Simulation summary

r2SCAN meta-GGA predicts that Hf5In in No. 123 has a formation energy of -0.10 eV per atom.